Crystal  Space group  Method  K0 [GPa]
TaOsSb  F-43m  DFT (PBEsol)  206
MnGaGe  I4/mmm  MACE-MPA-0 (machine-learned potential)  95
Pt3AuSb8  R-3  DFT (PBEsol)  110
La4Ru4SnGeSi2  I4mm  HSE06 hybrid DFT  71
La2Y4Sn3O2  I4/mmm  MACE-MPA-0 (machine-learned potential)  59
BaCaBi  P4/nmm  r2SCAN meta-GGA  25
Cd2HgS3  Cmc21  Stillinger-Weber (force field)  63
Ti2V2Mn  I4/mmm  MACE-MPA-0 (machine-learned potential)  134
ZrTiWSi2  Cmmm  DFT (PBEsol)  186
Mg3IrCu  Cmcm  PET-OMat-S (machine-learned potential)  73
Ti2Pd3Ag  P4/mmm  MACE-MPA-0 (machine-learned potential)  123
CaPd4In2Sn  R-3m  DFT (PBEsol)  109
InZnVF6  P312  PET-OMat-S (machine-learned potential)  33
InCrBF6  P1  DFT (PBEsol)  13
Ti5CuAl4  P4/mmm  EAM (force field)  76
Ba4SO3  P-43m  BEEF-vdW  40
Mg4VN4  P-43m  DFT (PBEsol)  133
TaWNb2Si4P4  I4mm  DFT (PBEsol)  193
Ir4CoAl5  P4/mmm  PET-OMat-S (machine-learned potential)  217
Hg4ZnCd5S6Te4  Cm  SevenNet-0 (machine-learned potential)  41
BaMgPb  P4/nmm  DFT (PBEsol)  31
BaPd2Ga  R-3m  SevenNet-0 (machine-learned potential)  57
RhSbSe4  C2/m  rVV10  42
TaMoSi  Ima2  DFT (PBEsol)  240
Pd6Sb2P  P-62m  PET-MAD-S 1.6 (machine-learned potential)  130
ScHfP2  I41/amd  PET-OMat-S (machine-learned potential)  119
Ca6Cu2Au  P-31m  PET-MAD-S 1.6 (machine-learned potential)  31
SrMg2Pt  R3m  PET-MAD-S 1.6 (machine-learned potential)  41
Ca3Au2AgIn3  P-62m  PET-OMat-S (machine-learned potential)  48
YSc3Ru6Ni2  R3m  MACE-MPA-0 (machine-learned potential)  164
K2PdH6  Fm-3m  PET-MAD-S 1.6 (machine-learned potential)  18
Bi2SSe2  C2/m  PET-OMat-S+D3(BJ) (machine-learned potential)  36